compound  case  method  remark  molecular adsorption energy (negative if bound) [eV]
clean tungsten (110) surface  H2 adsorbed on a full inhibitor layer of bis(dimethylamino)dimethylsilane (bound by SiMe2(NMe2)2 → SiC4H12N* + C2H6N*; 1.3 per nm²), surface cell area 1.48 nm²  optB88-vdW//r²SCAN+rVV10  r2SCAN+rVV10 missed its lab check on layers' densities and losses  -0.07